* orthorhombic HfCdBi₂S₆ (Pbcn, No. 60), spin-unpolarized: r2SCAN+rVV10 density 6.57 g/cm³, cohesive energy 4.03 eV/atom